Formula; System; Functional; Remark; Isotropic ⁶⁹Ga hyperfine coupling [MHz]; Principal ⁶⁹Ga hyperfine value (smallest in size) [MHz]; Principal ⁶⁹Ga hyperfine value (middle in size) [MHz]; Principal ⁶⁹Ga hyperfine value (largest in size) [MHz]
amorphous Ga2O3; "Ga atom (neighbours O at 1.85, 1.88, 1.91, 1.97 and 2.02 Å; nearest metal Ga at 2.84 Å; 5.26 Å from the defect) at an O vacancy (charge +1; the missing O was bonded to 3 Ga; nearest metals Ga at 1.8 Å, Ga at 2.1 Å, Ga at 3.0 Å, Ga at 3.2 Å and Ga at 3.3 Å)"; LAK on r2SCAN geometries; "not checked against measurements; a learned potential made the glass; the isotropic part lacks core polarization; this form is never the stable one in HSE06"; 25.2; 23.5; 23.6; 28.5
amorphous oxide of Ga and Zn in the atomic ratio 1:1; "Ga atom (neighbours O at 1.80, 1.84 and 1.86 Å; nearest metal Zn at 2.84 Å; 2.02 Å from the defect) with the most spin in its sphere at an O vacancy (charge +1; the missing O was bonded to 2 Ga and 2 Zn; nearest metals Zn at 1.9 Å, Ga at 2.0 Å, Ga at 2.5 Å, Zn at 2.6 Å and Zn at 3.1 Å)"; LAK on r2SCAN geometries; "not checked against measurements; a learned potential made the glass; the isotropic part lacks core polarization; this form is never the stable one in HSE06"; 794; 738; 744; 902
amorphous In-Ga-Zn oxide (In:Ga:Zn = 1:4:1); "Ga atom (neighbours O at 1.85, 1.87, 1.89, 2.00 and 2.17 Å; nearest metal Ga at 2.92 Å; 4.64 Å from the defect) at an O vacancy (charge +1; the missing O was bonded to 1 In, 2 Ga and 1 Zn; nearest metals Ga at 1.8 Å, In at 2.3 Å, Zn at 2.7 Å, Ga at 2.8 Å and Zn at 3.2 Å)"; HSE06 on r2SCAN geometries; "not checked against measurements; a learned potential made the glass; this method's Ga and In couplings were 30 to 70% too small in two measured radicals; the isotropic part lacks core polarization; this form is never the stable one in HSE06"; 131; 127; 127; 138
amorphous In-Ga-Zn oxide (In:Ga:Zn = 3:2:1); "Ga atom (neighbours O at 1.79, 1.83 and 1.87 Å; nearest metal Ga at 2.73 Å; 1.84 Å from the defect) with the most spin in its sphere at an O vacancy (charge +1; the missing O was bonded to 2 In and 2 Ga; nearest metals Ga at 1.8 Å, Ga at 1.9 Å, In at 2.2 Å, In at 2.4 Å and Ga at 3.5 Å)"; DFT-r2SCAN; "not checked against measurements; a learned potential made the glass; this method's Ga and In couplings were 30 to 70% too small in two measured radicals; the isotropic part lacks core polarization; this form is never the stable one in HSE06"; 743; 683; 692; 854
amorphous Ga-Zn oxide (Ga:Zn = 1:2); "Ga atom (neighbours O at 1.83, 1.86 and 1.90 Å; nearest metal Zn at 2.94 Å; 1.75 Å from the defect) with the most spin in its sphere at an O vacancy (charge +1; the missing O was bonded to 1 Ga and 3 Zn; nearest metals Ga at 1.7 Å, Zn at 1.8 Å, Zn at 2.6 Å, Zn at 2.6 Å and Zn at 3.5 Å)"; LAK on r2SCAN geometries; "not checked against measurements; a learned potential made the glass; the isotropic part lacks core polarization; this form is never the stable one in HSE06"; 1844; 1771; 1772; 1990
amorphous oxide of Ga and Zn in the atomic ratio 1:5; "Ga atom (neighbours O at 1.84, 1.93, 1.94, 1.98 and 2.11 Å; nearest metal Zn at 2.91 Å; 4.17 Å from the defect) at interstitial H (charge 0; as H on metal; nearest metals Zn at 1.7 Å, Zn at 1.8 Å, Zn at 3.0 Å, Zn at 3.1 Å and Zn at 3.3 Å)"; HSE06 on r2SCAN geometries; "a learned potential made the glass; this method's Ga and In couplings were 30 to 70% too small in two measured radicals; the isotropic part lacks core polarization; this form is never the stable one in HSE06"; -27.3; -24.8; -28.4; -28.6
low-density amorphous structure of InGaZnO4 at 5.24 grams per cubic centimetre; "Ga atom (neighbours O at 1.82, 1.84 and 1.86 Å; nearest metal Zn at 3.13 Å; 1.84 Å from the defect) with the most spin in its sphere at an O vacancy (charge +1; the missing O was bonded to 1 Ga and 2 Zn; nearest metals Ga at 1.8 Å, Zn at 2.0 Å, Zn at 2.2 Å, Zn at 3.0 Å and Ga at 3.6 Å)"; HSE06 on r2SCAN geometries; "not checked against measurements; a learned potential made the glass; this method's Ga and In couplings were 30 to 70% too small in two measured radicals; the isotropic part lacks core polarization; this form is never the stable one in HSE06"; 1361; 1302; 1305; 1477
amorphous mixed oxide of indium, gallium and zinc in the atomic proportions 1:3:2; "Ga atom (neighbours O at 1.81, 1.85 and 1.87 Å; H at 1.84 Å; nearest metal Zn at 2.83 Å; 1.79 Å from the defect) at an O vacancy holding one H (charge 0; as H on metal; the missing O was bonded to 2 Ga and 1 Zn; nearest metals Ga at 1.8 Å, Ga at 1.9 Å, Zn at 2.6 Å, Ga at 3.5 Å and Zn at 3.6 Å)"; HSE06 on r2SCAN geometries; "not checked against measurements; a learned potential made the glass; this method's Ga and In couplings were 30 to 70% too small in two measured radicals; the isotropic part lacks core polarization; this form is never the stable one in HSE06"; 896; 858; 860; 971